| formula | functional | remark | result |
|---|---|---|---|
| CoPt(001)/LaMg(100) interface | r2SCAN+rVV10 | - | interfacial work of separation 3.62 J m-2; minimum interfacial distance 2.67 Å; ΔΦ (CoPt relative to LaMg) 2.71 eV |
| Lu2O3(110)/rhombohedral GeTe(11-20) interface | r2SCAN+rVV10 | - | interfacial work of separation 0.779 J m-2; minimum interfacial distance 1.91 Å; interface dipole (ID) -1.81 eV |
| Fm-3m LiBr(110) on Cmc21 Ag2GeS3(100) | r2SCAN+rVV10 | - | interfacial work of separation 0.281 J m-2; minimum interfacial distance 2.55 Å; interface dipole (ID) 0.134 eV |
| Fm-3m Rh2P(100) on F-43m CdSe(100) | r2SCAN+rVV10 | this method failed a lab check: work of separation | interfacial work of separation 2.16 J m-2 |